Computed values

Formula  Symmetry  Case  Theory  Remark  Result
SnS-type Janus monolayer Sn₂STe having Sn–S atoms on the top face and Sn–Te atoms on the bottom face  -  lowest form kept from a search in a 2×2 cell, on the polar form's lattice, space group Cmm2  r²SCAN+rVV10  not checked against measurements; only roughly relaxed, and may have returned to the polar or another known form  unsigned electrostatic potential step across it 0.01 V; thickness between the outermost atomic planes 2.85 Å
monoclinic hafnium oxide  P2₁/c  W-Al pair (W_{Hf}–Al_{Hf}), spin-1/2 center with charge 0 and roughly C1 symmetry  HSE06  -  total net spin on aluminum atoms 0.00 electrons; total net spin on hafnium atoms 0.03 electrons; total net spin on oxygen atoms 0.21 electrons; total net spin on tungsten atoms 0.75 electrons
reaction Rh(acac)(cod)* → Rh(cyclo[CCH2CH2CHCHCH2CH2CH])(acac)* + H* on Rh(211) precovered with 5.6 Al per nm²  -  1.78 nm² cell, acac: acetylacetonate, cod: 1,5-cyclooctadiene  harmonic transition-state theory on r²SCAN+rVV10//rev-vdW-DF2  the same calculation in rev-vdW-DF2 missed its lab check on clean surfaces' barriers; it may split as it lands; the slab's lower magnetic state isn't used; may be too fast, as any rise to the separated fragments isn't counted  log10 k_fwd (s⁻¹) at 200 °C 8.4; log10 k_fwd (s⁻¹) at 300 °C 9.5; log10 k_fwd (s⁻¹) at 400 °C 10.2
gallium arsenide  F4̄3m  antisite defect Ga_As in the Ga-type core of the 90° Lomer dislocation, Burgers vector 1/2⟨110⟩, line along ⟨110⟩, glide plane (001), core structure: 5/7 ring, one defect per 16.0 Å of line  r2SCAN  this method missed its lab check in Si; may be much too strong, as the cell's other dislocations add to the shear; the crystal between the cell's cores is strongly sheared  E_b to the dislocation (E_b > 0 attractive), E_F − E_VBM = 0.24 eV 0.92 eV; E_b to the dislocation (E_b > 0 attractive), E_F − E_VBM = 0.37 eV 0.79 eV
the gas-phase protolysis ScCp2Cl + CH3CH2OH → Sc(CH3CH2O)Cp2 + HCl  -  -  collision-limit rate theory on r²SCAN-D4//ωB97X-D3(BJ)  the same calculation in ωB97M-V missed its lab check on rates; no saddle was found, and the real rate may be far lower  decadic logarithm of an upper limit on the reaction rate constant in cm³ per molecule per second at 100 °C in the high-pressure limit -17.8; decadic logarithm of an upper limit on the reaction rate constant in cm³ per molecule per second at 200 °C in the high-pressure limit -16.4; decadic logarithm of an upper limit on the reaction rate constant in cm³ per molecule per second at 300 °C in the high-pressure limit -15.5; decadic logarithm of an upper limit on the reaction rate constant in cm³ per molecule per second at 400 °C in the high-pressure limit -14.8
4H-silicon carbide  -  defect pair of a vanadium atom occupying a Si lattice site and a Sc atom occupying a Si lattice site, 4H polytype, charge -1, spin 1/2, on the quasi-cubic site of Si and the quasi-cubic site of Si, about C1 symmetry, nucleus: V with 4 C at 1.88 to 2.00 Å, part of the defect and with the most spin  DD-PBE0 on HSE06 geometries  transition-metal guests' couplings missed their lab check; the orbital term is left out, and may be large  isotropic ⁵¹V hyperfine coupling constant -63.5 MHz; axial anisotropy (A_∥ − A_iso)/2 of the ⁵¹V hyperfine tensor -88.5 MHz
subsurface N interstitial at the Si-terminated TaSi₂(101̄2) surface  -  N coverage 4.9 atoms/nm² (5 per cell), most weakly bound atom at its most stable subsurface site within 2.15 Å of the surface, the rest staying adsorbed  RPBE on rescaled rev-vdW-DF2 geometries  the same calculation in rev-vdW-DF2 missed its lab check on pure metals  relative energy (on-surface nitrogen taken as zero) 0.59 eV
ferroelectric Pca21-phase Hf₀.₅Zr₀.₅O₂ with uncompensated V_O (1.56% of O sites)  -  (111) film, +2% biaxial strain, Hf₁₆Zr₁₆O₆₃ SQS cell, homogeneous polarization switching via Pbcm with O crossing the cation planes  LDA  not checked against measurements  barrier height for polarization switching 157.1 meV per formula unit; energy of the switched state relative to the initial state, with the dopant sites unchanged -2.8 meV per formula unit; P_s along c (ΔP/2) 68.7 μC cm⁻²